DFT results

DD-r2SCAN run on alpha-quartz SiO2 (P3221), Sn on Si's site next to a vacancy of Si, net spin 0 μB at charge 0 and 1 μB at charge -1 (remark: a lower electronic state was found; the same atoms are lower as another defect; such values missed their lab check) finished: structural relaxation energy of the q = 0 state from the atomic positions of the q = -1 state = 4.50 eV, structural relaxation energy of the q = -1 state from the atomic positions of the q = 0 state = 3.67 eV